DFT results

When the etch step SF6(g) → 3 F (each on 1 Si) + SF3 (on 1 Si) (SF6 breaking its S-F bond) on bare Si(100), with buckled dimers (p(2×2)) (1.18 nm² cell) is calculated with transition-state theory on HSE06-D3(BJ)//r²SCAN+rVV10 (remark: not checked against measurements), the common logarithm of the reaction frequency per free site in s⁻¹ at 25 °C, gas supplied at 1 Torr is -4.6, the common logarithm of the reaction frequency per free site in s⁻¹ at 250 °C, gas supplied at 1 Torr is -1.3, the common logarithm of the reaction frequency per free site in s⁻¹ at 600 °C, gas supplied at 1 Torr is 0.7, the log10 of the rate constant (s⁻¹) from the adsorbed state at 25 °C is 1.7, the log10 of the rate constant (s⁻¹) from the adsorbed state at 250 °C is 6.5 and the log10 of the rate constant (s⁻¹) from the adsorbed state at 600 °C is 9.1.
We ran transition-state theory on HSE06-D3(BJ)//r²SCAN+rVV10 on the etch step (*O)Si(OH)3 + HF(g) → *OH + SiF(OH)3(g) (HF breaking the last Si-O back bond; once the site has reacted with 2 H2O) on α-cristobalite SiO2(101) at a single-silanol coverage of 4.9 groups/nm² (lateral cell size: 1.63 nm²) (remark: r2SCAN+rVV10 missed its lab check on barriers) and found that its decadic logarithm of the barrier-crossing frequency per vacant site in s⁻¹ from the gas at 1 Torr and 250 °C is -6.9, its decadic logarithm of the barrier-crossing frequency per vacant site in s⁻¹ from the gas at 1 Torr and 600 °C is -3.4, its log10 of the rate constant in s⁻¹ for reaction from the adsorbed state at 25 °C is -14.0, its log10 of the rate constant in s⁻¹ for reaction from the adsorbed state at 250 °C is -2.8 and its log10 of the rate constant in s⁻¹ for reaction from the adsorbed state at 600 °C is 3.2.